Simulation summary

1. trigonal intermetallic FeCoPt (P3m1): PBEsol mean atomic volume 12.6 Å^3/atom
2. tetragonal Rb4HCl3(110) (P4/mmm), 16.1 Å thick: PBEsol theoretical smallest valence-to-conduction band gap at the same k-point 3.179 eV
3. CuAu-type LiBi, germanium on the bismuth site, 1 in every 16 substituted: PBEsol substitution energy 0.58 eV
4. hexagonal intermetallic Co3Ru(0001) (P63/mmc), 8.0 Å thick: r2SCAN magnetization M 1.54 μB per atom
5. quartz (silica) (P3121): HSE06@PBE theoretical largest E_g near the Fermi energy 7.540 eV, theoretical energy separation between the highest filled and lowest empty states 7.540 eV; vs experiment: band gap 9.0 eV (quartz, approximate)
6. monoclinic GaB6As (C2), neutral boron monovacancy (site 3 of 12), supercell of 32 atoms: PBE+D3(BJ) density of states within about 0.4 eV of the Fermi energy 0.110 states/eV per atom
7. rhombohedral GaAlS3 (gallium aluminum sulfide) (R-3): revPBE+D3(BJ) mean atomic volume 17.2 Å^3/atom
8. monoclinic In4Ga2Se5S (Cm), sheet, layer count 2: PBE+D3(BJ) electron effective mass 0.17 m0
9. monoclinic Li3AlGa2O6 (lithium aluminum gallium oxide) (C2/m), (100) face, 12.6 Å thick: PBE+D3(BJ) IP 5.10 eV
10. orthorhombic Ni2GeSi (Pmm2): PET-OMat-S (machine-learned potential) formation energy per atom -0.30 eV atom⁻¹
11. ZrPI (P3m1), sheet, 1 layer: LDA theoretical E_gap 1.54 eV
12. orthorhombic Hg2Zn3S4Se (Imm2): LDA formation energy per atom -0.62 eV atom⁻¹
13. triclinic TaNb3N4O4 (P1): PBEsol mean atomic volume 10.6 Å^3/atom
14. tetragonal LuNaSSe (I41md), neutral sulfur monovacancy, relative to the pure elements, supercell of 32 atoms: PBE E_f 4.45 eV
15. trigonal NbMoS2Se2 (P3m1), arsenic on the selenium site (next to 3 Mo), 1 in every 8 substituted: PBE+D3(BJ) (remark: doubtful) density of states within about 0.4 eV of the Fermi energy 0.511 states/eV per atom
16. hexagonal titanium carbide (P63/mmc), neutral titanium monovacancy, C-rich limit, 32-atom supercell: PBEsol E_f 7.47 eV